r2SCAN-L run on Sc₉HfAl₂ in P4/mmm, neutral V_Sc (site 4 of 4), 24-atom host supercell finished: electronic density of states near the Fermi level (within about 0.4 eV) = 1.316 states/eV per atom